Relaxed structures from a DFT study of Ir(hfac)(CO)2 adsorbed on Ir(111) precovered with 15.5 Zn per nm²

They can include metastable forms and reference structures, such as a clean host or a free molecule. Learned potentials proposed many of the starting structures, and made any amorphous part.

A slab (C7F6HIr151O4Zn25), relaxed in rev-vdW-DF2 with the first 100 atoms held:
194
Lattice="13.643 0 0 -6.8215 11.8152 0 0 0 30" pbc="T T F"
Ir 1.364 0.788 6
Ir 4.093 0.788 6
Ir 6.821 0.788 6
Ir 9.55 0.788 6
Ir 12.279 0.788 6
Ir 0 3.151 6
Ir 2.729 3.151 6
Ir 5.457 3.151 6
Ir 8.186 3.151 6
Ir 10.914 3.151 6
Ir -1.364 5.514 6
Ir 1.364 5.514 6
Ir 4.093 5.514 6
Ir 6.822 5.514 6
Ir 9.55 5.514 6
Ir -2.729 7.877 6
Ir 0 7.877 6
Ir 2.729 7.877 6
Ir 5.457 7.877 6
Ir 8.186 7.877 6
Ir -4.093 10.24 6
Ir -1.364 10.24 6
Ir 1.364 10.24 6
Ir 4.093 10.24 6
Ir 6.822 10.24 6
Ir 0 0 8.228
Ir 2.729 0 8.228
Ir 5.457 0 8.228
Ir 8.186 0 8.228
Ir 10.914 0 8.228
Ir -1.364 2.363 8.228
Ir 1.364 2.363 8.228
Ir 4.093 2.363 8.228
Ir 6.822 2.363 8.228
Ir 9.55 2.363 8.228
Ir -2.729 4.726 8.228
Ir 0 4.726 8.228
Ir 2.729 4.726 8.228
Ir 5.457 4.726 8.228
Ir 8.186 4.726 8.228
Ir -4.093 7.089 8.228
Ir -1.364 7.089 8.228
Ir 1.364 7.089 8.228
Ir 4.093 7.089 8.228
Ir 6.821 7.089 8.228
Ir -5.457 9.452 8.228
Ir -2.729 9.452 8.228
Ir 0 9.452 8.228
Ir 2.729 9.452 8.228
Ir 5.457 9.452 8.228
Ir 0 1.575 10.456
Ir 2.729 1.575 10.456
Ir 5.457 1.575 10.456
Ir 8.186 1.575 10.456
Ir 10.914 1.575 10.456
Ir -1.364 3.938 10.456
Ir 1.364 3.938 10.456
Ir 4.093 3.938 10.456
Ir 6.822 3.938 10.456
Ir 9.55 3.938 10.456
Ir -2.729 6.301 10.456
Ir 0 6.301 10.456
Ir 2.729 6.301 10.456
Ir 5.457 6.301 10.456
Ir 8.186 6.301 10.456
Ir -4.093 8.665 10.456
Ir -1.364 8.665 10.456
Ir 1.364 8.665 10.456
Ir 4.093 8.665 10.456
Ir 6.821 8.665 10.456
Ir -5.457 11.027 10.456
Ir -2.729 11.027 10.456
Ir 0 11.027 10.456
Ir 2.729 11.027 10.456
Ir 5.457 11.027 10.456
Ir 1.364 0.788 12.684
Ir 4.093 0.788 12.684
Ir 6.821 0.788 12.684
Ir 9.55 0.788 12.684
Ir 12.279 0.788 12.684
Ir 0 3.151 12.684
Ir 2.729 3.151 12.684
Ir 5.457 3.151 12.684
Ir 8.186 3.151 12.684
Ir 10.914 3.151 12.684
Ir -1.364 5.514 12.684
Ir 1.364 5.514 12.684
Ir 4.093 5.514 12.684
Ir 6.822 5.514 12.684
Ir 9.55 5.514 12.684
Ir -2.729 7.877 12.684
Ir 0 7.877 12.684
Ir 2.729 7.877 12.684
Ir 5.457 7.877 12.684
Ir 8.186 7.877 12.684
Ir -4.093 10.24 12.684
Ir -1.364 10.24 12.684
Ir 1.364 10.24 12.684
Ir 4.093 10.24 12.684
Ir 6.822 10.24 12.684
Ir -1.36 2.36 14.898
Ir 1.368 2.36 14.897
Ir 4.097 2.363 14.904
Ir 6.825 2.365 14.907
Ir 9.555 2.366 14.906
Ir -2.725 4.724 14.905
Ir 0.005 4.726 14.896
Ir 2.734 4.725 14.903
Ir 5.462 4.725 14.913
Ir 8.188 4.725 14.911
Ir -4.09 7.087 14.902
Ir -1.365 7.086 14.904
Ir 1.372 7.085 14.9
Ir 4.1 7.085 14.908
Ir 6.827 7.084 14.911
Ir -2.728 9.448 14.905
Ir 2.734 9.448 14.9
Ir 5.464 9.445 14.91
Ir 8.187 9.447 14.911
Ir 0.004 9.453 14.882
Ir -6.817 11.812 14.898
Ir -4.088 11.813 14.896
Ir -1.361 11.814 14.896
Ir 1.367 11.811 14.889
Ir 4.097 11.813 14.895
Ir -0.002 1.576 17.119
Ir 2.724 1.575 17.117
Ir 5.453 1.57 17.119
Ir 8.188 1.565 17.107
Ir 10.916 1.574 17.119
Ir -1.359 3.936 17.118
Ir 1.359 3.937 17.114
Ir 4.086 3.936 17.133
Ir 6.822 3.929 17.148
Ir 9.55 3.937 17.142
Ir -2.727 6.305 17.136
Ir -0.002 6.302 17.115
Ir 2.724 6.302 17.135
Ir 5.447 6.309 17.142
Ir 8.195 6.305 17.126
Ir -4.087 8.666 17.133
Ir -1.355 8.671 17.107
Ir 1.355 8.671 17.105
Ir 4.086 8.668 17.132
Ir -5.458 11.036 17.117
Ir -2.731 11.031 17.115
Ir 0 11.026 17.111
Ir 2.726 11.03 17.113
Ir 5.455 11.034 17.116
Ir 6.815 8.665 17.15
Zn 6.74 5.457 19.248
Zn 1.365 0.792 19.313
Zn 4.086 0.782 19.31
Zn 6.827 0.766 19.294
Zn 9.557 0.772 19.312
Zn 12.283 0.786 19.316
Zn 0.007 3.143 19.313
Zn 2.71 3.138 19.307
Zn 5.426 3.1 19.315
Zn 8.203 3.075 19.294
Zn 10.947 3.113 19.314
Zn 9.702 5.43 19.33
Zn -1.323 5.512 19.318
Zn 1.345 5.508 19.297
Zn 4.044 5.502 19.334
Zn -2.656 7.915 19.287
Zn 0.008 7.884 19.311
Zn 2.668 7.914 19.281
Zn 5.403 7.887 19.334
Zn 8.207 8.025 19.304
Zn 1.36 10.249 19.312
Zn -4.068 10.276 19.312
Zn -1.351 10.252 19.308
Zn 4.077 10.257 19.3
Zn 6.809 10.28 19.301
O 8.213 6.316 20.455
Ir 5.476 6.194 21.717
C 7.629 6.077 21.8
O 5.681 4.129 21.98
C 5.397 8.004 22.142
C 7.952 4.679 22.236
C 3.623 5.971 22.203
F 6.328 1.494 22.272
C 6.918 3.81 22.33
F 8.195 8.361 22.301
H 8.967 4.41 22.531
O 5.311 9.085 22.546
O 2.595 5.8 22.691
C 8.339 7.069 22.722
F 9.685 6.84 22.765
F 8.349 2.003 22.939
C 7.063 2.426 22.936
F 7.879 7.002 23.988
F 6.628 2.426 24.218
